DFT results

cubic Sn4O (space group Pm-3m) by HSE06 → atomic volume 23 Å³/atom
monoclinic Al2BiSbTe4 (space group P2/m), lattice parameters set to Al2BiAsTe4 values by r2SCAN (remark: without LO-TO splitting) → highest phonon wavenumber at q = 0 (without LO–TO splitting) 246 1/cm
rhombohedral MgCd3Pd6Si2 (space group R3m) by optB88-vdW → electronic DOS in a window of about ±0.4 eV centered on the Fermi energy 0.288 states/eV per atom
cubic Hf3Pb (space group Pm-3m) by PET-OMat-S (machine-learned potential) → heat of formation 0.0 eV/atom